Calculated properties

r²SCAN+rVV10 on rescaled rev-vdW-DF2 geometries gives diffusion of subsurface N toward the Rh(100) surface (surface coverage of 10.4 N atoms per nm², 6 per supercell, most weakly adsorbed atom going from its most favorable site no deeper than 2.15 Å to its most favorable surface site, the rest left on the surface) (remark: not checked against measurements; a whole plane shifted sideways, so it may depend on the slab's size; metastable, as a structure with one of the layer's atoms under the surface lies lower; a lower route may have been missed) an overall activation barrier E$_{a}$ (not ZPE-corrected) of 0.48 eV. ωB97M-V/SMD//B3LYP-D4 gives the third transition state in the aqueous cleavage of the Si-O bond of SiF3-OAl(OH)3⁻ (a cluster model of a silicate of Al) by HF2⁻ (3 further explicit waters, etchant at 1 mol/L, associative path; at this point: H transfer) (remark: continuum solvation is poor at so high a charge) a Si–O(leaving group) Wiberg bond index of 0.47, an IAO atomic charge at the Si centre of 1.98 e and a net atomic charge of the leaving O from IAO population analysis of -0.89 e. rev-vdW-DF2 on r²SCAN+rVV10 geometries gives one Xe atom in amorphous SiBCN with 8% H (modelled as Si28B24N54C8H10) (at one cell's bottleneck, in a ring of 4 Si, 4 B, 2 C and 6 N atoms, centred 1.2 Å from the nearest atom of the undisturbed glass, closest contact Xe to H 2.65 Å) (remark: not checked against measurements; the glass is a bond-switching model; bonds of the glass change) an E$_{a}$ for permeation (highest transition state on the easiest route through the glass vs. the free gas) of 3.40 eV and an E$_{TS}$ − E$_{min}$ for diffusion (TS: highest point of the easiest path through the glass, min: lowest-energy site) of 3.94 eV. DFT (r2SCAN) gives Y on Al's site next to interstitial H in wurtzite AlN (P63mc) (charge -1, Cs symmetry, local vibrational mode: the highest of 3, mainly a stretch of Y-H) a mode kinetic energy fraction on the defect H of 0.98 and a vibration angle of the defect's H atom with respect to the c-axis of 83 degrees. optB86b-vdW gives a bilayer of H-MoSTe (S-Mo-Te from the bottom) on H-MoSTe (Te-Mo-S from the bottom) in AbA CbC stacking (stacking order: bottom → top, anions: uppercase) (remark: not checked against measurements) an in-plane rigid-layer mode frequency of 19.1 cm-1 and a rigid-layer compressional mode frequency of 28.6 cm-1. LAK with a full core hole on r²SCAN geometries predicts that an O atom (of a hydroxyl; neighbours Ga at 1.90 Å (which has 5 O), In at 2.08 Å (5 O); H at 0.987 Å; 0.99 Å from the defect) at interstitial H (charge +1; as a hydroxyl; nearest metals Ga at 2.5 Å, In at 2.7 Å, In at 2.8 Å, Ga at 3.1 Å and In at 3.1 Å) in amorphous In-Ga-O with In:Ga = 2:1 (smeared by 1 eV, energy axis anchored to the peak position measured for ZnO) (remark: such values missed their lab check; a learned potential made the glass; includes a lasting rearrangement of the glass) has an onset energy of the oxygen K-edge NEXAFS spectrum at the 0.25 Mb level of 533.68 eV, a centre of gravity of the oxygen K-edge X-ray absorption spectrum over 528–548 eV of 539.53 eV, an O K-edge XANES peak energy (peak 1 of 2) of 536.3 eV and a position of the 2nd of 2 oxygen K-edge absorption peaks of 539.0 eV. B3LYP-D4/C-PCM gives TS1 for Zr–O bond cleavage in Zr(OH)$_{3}$-OZr(OH)$_{3}$ (ZrO$_{2}$ cluster model) by aqueous HF$_{2}$⁻ (6 further explicit waters, etchant at 1 mol/L, a path on which the metal first binds the new group; at this point: Zr-F forms) a Zr–O(leaving group) distance of 2.175 Å, an imaginary frequency magnitude of 80 cm-1, a d(Zr–F) of the forming bond of 2.668 Å and a forming bond–leaving group bond angle of 81 degrees. DFT (r2SCAN) gives a B dopant on an O site (BO) in Aurivillius-phase strontium bismuth tantalate (Cmc2$_{1}$, orthorhombic) (Wyckoff 8b site, 1-fold coordinated by Ta, mean neighbour distance 1.89 Å) a net atomic charge of B from Bader analysis, defect charge state +5 of 2.40 e and a net atomic charge of B from Bader analysis, defect charge state -3 of -1.21 e. DFT (r2SCAN) gives interstitial N in zinc-blende GaAs (F-43m) (charge +1, Cs symmetry, local vibrational mode: the 2nd highest of 3) (remark: the structure may be metastable in r2SCAN) a mode frequency (harmonic) of 638 cm-1, a vibrational wavenumber in the harmonic approximation using a cell with 64 sites and a single k point of 645 cm-1 and a harmonic vibrational frequency with the defect's ¹⁴N replaced by ¹⁵N of 618 cm-1. PBE0-D3(BJ) on r²SCAN+rVV10 geometries gives the reaction Si-Si + NH3 → Si-NH2 + H-Si of one molecule with one Si-Si bond in amorphous SiOₓ with x = 1.75 (modelled as Si40O70) (at one 2.3 Å bond picked for a low product, with the attacked Si bonded to 3 O and 1 Si, and the leaving Si to 3 O and 1 Si at angles of 110°, 110° and 111° to the bond) (remark: the same calculation in r2SCAN+rVV10 missed its lab check on reaction energies; the glass is a bond-switching model) a reaction energy ΔE referenced to the isolated molecule and the bare glass, negative if favorable of -0.83 eV. harmonic transition-state theory on rev-vdW-DF2 gives Ru(CH$_{2}$CHCHCH$_{2}$)(CO)$_{2}$* → Ru(CO)$_{2}$* + CH$_{2}$CHCHCH$_{2}$* on Ru(0001) (remark: this method missed its lab check on barriers; a ligand is bound by another atom than usual; the saddle has no imaginary mode on a rigid slab) a log10 k$_{b}$ (s⁻¹ per site, unit coverages) at 300 °C of 7.6. HISS predicts that interstitial H near the interface of SiO2 on Si(110) (4.4 Å into the amorphous SiO2 from interface 1, bonded to 1 O at charge +1, bonded to 1 Si at charge -1) (remark: one site in one model; one charge is only metastable; its depth differs with its charge; the same calculation in HSE06 missed its lab check) has a +1/0 trap level above the silicon valence band edge of 1.76 eV. ωB97M-V/SMD//B3LYP-D4 gives SiF$_{3}$–N(CH$_{3}$)$_{2}$ + H2O (aqueous Si–N cleavage, SiCN cluster model) (in neat water with 3 additional explicit waters, associative route) (remark: this method missed its lab check; ωB97M-V's Si-N barriers are far below those from measured etch rates) a maximum Gibbs energy rise from the reactants or any minimum to a later transition state at 25 °C of 43.8 kJ/mol and a log₁₀(k$_{TST}$/s⁻¹) per bond (pure H₂O, 25 °C) of 5.1. rev-vdW-DF2 gives the band of the symmetric Ru-C stretch of C bonded to O and Ru (one mode per cell) at the reacting site before the step O-Ru(C5H5)(CO)2* + H2O → O-Ru(OH)(CO)2* + CpH (earlier: RuCpEt(CO)2 binds at O-H and loses Et as C2H6) on α-cristobalite SiO2(101) with 4.9 single silanols per nm² (1.6 nm² cell) (remark: such values missed their lab check in r2SCAN+rVV10; less sure, as it couples to atoms that were held) a harmonic normal-mode frequency of 481 cm-1. DFT (r2SCAN) predicts that the Ge–Si complex (GeZr–SiZr) in monoclinic zirconia (P2$_{1}$/c, monoclinic) (most stable configuration of each charge state) (remark: not checked against measurements) has a relaxation volume in charge state +1 with the Fermi level at the valence band maximum of -2.3 Å3 and a relaxation volume for q = +1, E$_{F}$ at the CBM of -2.2 Å3. r²SCAN with semicore states gives an O atom (bonded to 1 In, 1 Ga and 1 Zn at 1.80 to 2.09 Å) in non-crystalline In–Ga–Zn oxide with [In]:[Ga]:[Zn] = 1:1:4 (non-defective cell, melt-quench realization 5) (remark: such values missed their lab check; a learned potential made the glass) a C_Q (e²qQ/h) of ¹⁷O of 3.51 MHz. LAK on r²SCAN geometries gives a Ga atom (bonded to 4 O at 1.80 to 1.91 Å) in amorphous Ga-Zn-O with Ga:Zn = 2:1 (non-defective cell, melt-quench realization 3) (remark: such values missed their lab check; a learned potential made the glass) a ⁷¹Ga quadrupolar coupling constant C_Q of -19.9 MHz. HISS gives a vacant As site close to the coherent, pseudomorphic Al$_{0.25}$Ga$_{0.75}$As/GaAs(001) interface (0.7 Å deep in GaAs, measured from interface 1, 4-fold coordinated by Ga) (remark: one site in one model; the defect moves or rebonds away from this site; not converged with the cell's size; the same calculation in HSE06 missed its lab check) a -1/-3 trap level above the GaAs valence band edge of 1.05 eV. harmonic transition-state theory on r²SCAN+rVV10//rev-vdW-DF2 gives the reaction NiCp(NO)* → Ni(NO)* + (Cp)* on Al/Ni-terminated NiAl(110) precovered with 4.3 C2H5 per nm² (cell cross-section 0.94 nm^2) (remark: the same calculation in rev-vdW-DF2 missed its lab check on clean surfaces' barriers; the layer rearranges into a higher form than its reference, and a lower one may exist; a lower path may have been missed; only an estimate, as no saddle converged; may be too fast, as any rise to the separated fragments isn't counted) a log₁₀ of the forward rate constant k$_{f}$ (s⁻¹) at 200 °C of -12.4, a log₁₀ of the forward rate constant k$_{f}$ (s⁻¹) at 300 °C of -7.7, a log₁₀ of the forward rate constant k$_{f}$ (s⁻¹) at 400 °C of -4.5 and a log10 of the reactive uptake coefficient at 300 °C, excluding site blocking by the layer of -4.6. DFT (r2SCAN) predicts that an O atom (neighbours Ga at 1.86 Å (which has 4 O), Zn at 2.07 Å (4 O), Zn at 2.19 Å (4 O), In at 2.20 Å (5 O); 2.89 Å from the defect) at an O vacancy (charge 0; the missing O was bonded to 1 In, 1 Ga and 2 Zn; nearest metals Zn at 1.8 Å, In at 1.9 Å, Zn at 1.9 Å, Ga at 2.5 Å and Zn at 3.4 Å) in non-crystalline In–Ga–Zn oxide with [In]:[Ga]:[Zn] = 1:1:2 (remark: such values missed their lab check; a learned potential made the glass) has a C_Q (e²qQ/h) of ¹⁷O of -2.69 MHz and an electric-field-gradient (EFG) asymmetry η of 0.49. hybrid DFT (HSE06) predicts that a-La$_{2}$O$_{3}$/a-SiO$_{2}$ interface with a nearby oxygen vacancy (1.2 Å into the amorphous SiO2 from interface 1, total charge 0, reaction: Si-Si + H2O → Si-OH + H-Si) (remark: one path at one site in one model; a route with other bond changes is lower; the reactants have a lower arrangement; not checked against measurements) has a forward activation energy of 1.71 eV. DFT (r2SCAN) gives an Al dopant on an Y site (AlY) in cubic yttrium oxide (Y site type: 6 × O at mean 2.28 Å, spin polarization 2 μB at q = +2 and 1 μB at q = +1) (remark: one charge would lose its carrier to a band; the host also self-traps holes; from an extrapolated curve; such barriers missed their lab check, and real ones can be far lower) a height of the crossing point above the initial-state minimum in the configuration coordinate diagram, hole capture at q = +1 of 0.19 eV and a Marcus barrier for hole capture in charge state +1 of 0.18 eV. DFT (r2SCAN) gives Mo-site Al at the commensurate tetragonal MoSi$_{2}$(110)/TiN(111) heterointerface, Ti-terminated on the TiN side (interfacial solute density of one atom per 0.71 nm², 4:9 surface cells in coincidence at 0.1°, TiN side strained by 0.9% and 0.6%) (remark: not checked against measurements; an idealized interface, with no sites tried inside the TiN; the conductor would break within itself first) a FS segregation energy on the TiN side of the fracture with respect to substitutional solute in bulk MoSi$_{2}$ (negative favors segregation) of -2.09 eV. rev-vdW-DF2 gives SiH$_{3}$Cl adsorbed on Br-precovered (7.9 nm⁻²) Si-terminated TaSi$_{2}$(10-12) (cell cross-section 1.53 nm^2) (remark: this method missed its lab check on clean surfaces; the surface itself rearranges; an adsorbed state may be short-lived; it may split as it lands; the layer has a lower arrangement that the search missed; may include a further rebuilding of the surface; it binds differently on the clean surface) a change in adsorption energy relative to the clean surface (positive = weaker binding) of 0.70 eV. DD-r²SCAN predicts that C on O's site in alpha-Al2O3 (R-3c) (net spin 1 μB at charge +3 and 0 μB at charge +2) (remark: it has rearranged away from the named sites; such values missed their lab check) has an E$_{em}$ for electron capture at q = +3 (vertical, if radiative) of 4.83 eV, a vertical excitation energy from the defect level to the CBM, initial charge state +2 of 8.52 eV, an E$_{em}$^vert (h⁺ capture, initial q = +2) of 1.63 eV and a vertical excitation energy from the VBM to the defect level, initial charge state +3 of 5.32 eV. DD-PBE0 on HSE06 geometries predicts that an interstitial H atom (H$_{\mathrm{i}}$) in zinc-blende indium phosphide (charge 0, spin 1/2, about C3v symmetry, nucleus: P with 4 In at 2.55 to 2.58 Å, 2.58 Å from the atom with the most spin, mean of 3 alike) (remark: this charge is never the stable one) has a net spin within the atom's Voronoi cell of 0.068 electrons. DD-PBE0 on HSE06 geometries predicts that a vanadium dopant on a Hf site in monoclinic hafnium oxide (charge +2, spin 1/2, about C1 symmetry, nucleus: O with 1 V at 1.73 Å and 2 Hf at 2.25 to 2.44 Å, 2.58 Å from the atom with the most spin) (remark: a lower, rearranged state exists) has a ¹⁷O Fermi contact term of -5.15 MHz, a ¹⁷O anisotropic HFCC A$_{aniso}$ (A∥ = A$_{iso}$ + 2A_aniso) of -4.89 MHz, a ¹⁷O quadrupole coupling constant of -1.75 MHz and a net spin within the atom's Voronoi cell of 0.027 electrons. binary-encounter-Bethe (BEB) theory on G0W0 levels//ωB97X-D3(BJ) predicts that gaseous PMe2 (name: dimethylphosphorus) (remark: not checked against measurements) has an electron-impact total ionization cross section (TICS) at 70 eV of 10.5 Å², an electron-impact total ionization cross section (TICS) at 100 eV of 9.92 Å², an electron-impact total ionization cross section (TICS) at 200 eV of 7.54 Å², an electron-impact total ionization cross section (TICS) at 500 eV of 4.27 Å² and an electron-impact total ionization cross section (TICS) at 1000 eV of 2.55 Å². r²SCAN-D4/SMD//B3LYP-D4 gives the aqueous oxidation of the Si-Si bond of SiF3-SiH2BH3⁻ (a cluster model of boron-doped silicon) by peracetic acid (multistep oxidation in 1 M etchant with 3 extra explicit solvent waters) (remark: this method missed its lab check; the change with temperature is unreliable) a common logarithm of the transition-state theory (TST) rate per bond per second in 1 molar etchant at 80 °C of 6.0. ωB97M-V//ωB97X-D3(BJ) predicts that GeCl$_{4}$ + CH$_{3}$CH(CH$_{3}$)OH → GeCl$_{3}$OCH(CH$_{3}$)$_{2}$ + HCl (gas-phase protonolysis) has a reaction enthalpy ΔH$_{r}$ (298 K) of 12.5 kJ/mol, a molar Gibbs energy change on reaction at 100 °C and a pressure of 1 bar of 19.9 kJ/mol, a molar Gibbs energy change on reaction at 200 °C and a pressure of 1 bar of 22.6 kJ/mol, a molar Gibbs energy change on reaction at 300 °C and a pressure of 1 bar of 25.5 kJ/mol and a molar Gibbs energy change on reaction at 400 °C and a pressure of 1 bar of 28.3 kJ/mol. LAK on r²SCAN geometries gives an O atom (of a hydroxyl; neighbours Ga at 1.97 Å (which has 4 O), In at 2.34 Å (5 O), In at 2.64 Å (6 O); H at 0.986 Å; 0.99 Å from the defect) at an O vacancy holding two H (charge +2; as one H on metal and a hydroxyl; the missing O was bonded to 2 In and 2 Ga; nearest metals Ga at 1.8 Å, In at 2.4 Å, Ga at 2.4 Å, In at 2.4 Å and Ga at 3.4 Å) in amorphous In-Ga-O with In:Ga = 3:1 (remark: such values missed their lab check; a learned potential made the glass; the sign means little, as η is near 1) a C_Q (e²qQ/h) of ¹⁷O of -5.31 MHz and an electric-field-gradient (EFG) asymmetry η of 0.90. r²SCAN+rVV10 gives clean NiO(100) with adsorbed MoO$_{2}$Cl$_{2}$ (molecular adsorption, coverage 0.73 nm⁻²) (remark: no Hubbard U) a q$_{ads}$ (Bader, net) of -0.29 e, a vacuum level shift ΔE$_{vac}$ due to adsorption of 0.82 eV and a magnitude of the net Hirshfeld spin moment on the adsorbate of 0.00 μ_B.